Computed values

HgTh(AsO4)2 in I-4m2, tetragonal
functional: DFT-HSE06
calculated minimum direct band gap: 4.22 eV

CsPt2Si2 in I4/mmm, tetragonal
functional: DFT-r2SCAN
net spin moment: 0.00 μ_B/atom